DFT results

According to r2SCAN on r2SCAN+rVV10 geometries, a surface Mo atom (bonded to H and 10 Mo, and to Si of the adsorbate; 0.1 Å above the adsorbate-free surface's top heavy atom; one of 2 alike) beside reacted SiH2I2 (split into Si (on Mo), 2 × H (on Mo) and 2 × I (on Mo)) on clean Mo(110) (surface concentration Γ = 0.89 nm⁻²) (remark: other products may be lower) has an atoms-in-molecules (AIM) charge on Mo in the ground state of 0.11 e and a QTAIM charge of Mo in the presence of the core hole, including the hole's charge of -0.37 e.